PBEsol predicts that a neutral copper self-interstitial in CuRh<sub>2</sub>Sr<sub>3</sub> [#167] (supercell of 24 atoms) has a density of states within about 0.4 eV of the Fermi energy of 0.597 states/eV per atom.